Simulation summary

3C-SiC (space group F-43m), Fe on Si's site, 3C polytype, charge +1, spin 1/2, about D2d symmetry, nucleus: Si with 4 C at 1.88 to 1.92 Å, 3.09 Å from the atom with the most spin, mean of 4 alike by DD-PBE0 on HSE06 geometries (remark: the ground state is unsure; may be spin-contaminated; the isotropic part lacks core polarization) → isotropic ²⁹Si hyperfine coupling a -24.7 MHz, axial ²⁹Si hyperfine coupling b (A∥ = a + 2b) -2.54 MHz
elemental silicon-I, Au_Si–Li_i pair, charge -1, spin 1/2, about C1 symmetry, nucleus: Si with 3 Si at 2.32 to 2.36 Å, 1 Au at 2.41 Å and 1 Li at 2.69 Å, 3.81 Å from the atom with the most spin by HSE (remark: rough, as it's sensitive to the k-mesh; the isotropic part lacks core polarization) → isotropic ²⁹Si hyperfine coupling a -29.2 MHz, axial ²⁹Si hyperfine coupling b (A∥ = a + 2b) -7.52 MHz
zinc-blende Si0.5Ge0.5, point defect Mn_i, an ordered alloy, charge 0, spin 3/2, about C3v symmetry, nucleus: Si with 4 Ge at 2.39 to 2.48 Å and 1 Mn at 2.45 Å, 2.45 Å from the atom with the most spin, mean of 3 alike by PBEsol on HSE06 geometries (remark: the ground state is unsure; the isotropic part lacks core polarization) → isotropic ²⁹Si hyperfine coupling a 17.1 MHz, axial ²⁹Si hyperfine coupling b (A∥ = a + 2b) 1.44 MHz